DFT results

At the GGA-PBE level, VTaC2 (P4/mmm) shows a formation enthalpy of -0.53 eV per atom.

According to MACE-MPA-0 (machine-learned potential), Au2ZnGeS4 (I-42m) has a formation enthalpy of -0.22 eV per atom.

At the GGA-PBE level, Ta2NbCo2 (P4/mbm) shows a formation enthalpy of -0.10 eV per atom.

At the rev-vdW-DF2 level, 3C-SiC (F-43m) shows a formation enthalpy of -0.29 eV per atom. In the lab, SiC (F-43m) shows a formation enthalpy of -62.7 kJ/mol (3C, 298 K).

At the GGA-PBEsol level, Bi2Os2O7 (Fd-3m) shows a formation enthalpy of -1.13 eV per atom.

At the PET-OMat-S (machine-learned potential) level, niobium monophosphide (NbP) (Fm-3m) shows a formation enthalpy of -0.58 eV per atom.

At the PET-OMAD-S (machine-learned potential) level, InAl2 (I4/mmm) shows a formation enthalpy of 0.13 eV per atom.

At the GGA-PBEsol level, Sr2ZrTiO6 (P4/mmm) shows a formation enthalpy of -3.31 eV per atom.